First-principles data

4H-SiC (P63mc) with Be on 2.78% of the C sites (1.3×10²¹ cm⁻³), periodic array of neutral dopants, site beside 4 Si (quasi-cubic), at the undoped r2SCAN lattice, site symmetry 3m, no spin-orbit coupling by TASK on r2SCAN geometries (remark: not checked against measurements; another form is close in energy, and other methods may prefer it; the valence band edge is ill-defined) => theoretical mean energy of the second-lowest minority-spin impurity band in the gap (above the valence band edge) 1.41 eV, theoretical bottom of the second-lowest minority-spin impurity band in the gap (above the valence band edge) 1.05 eV, theoretical top of the second-lowest minority-spin impurity band in the gap (above the valence band edge) 2.12 eV, filling of the second-lowest minority-spin impurity band in the gap 9 %, share on Be of the second-lowest minority-spin impurity band in the gap 25 %, share on Be's neighbors of the second-lowest minority-spin impurity band in the gap 35 %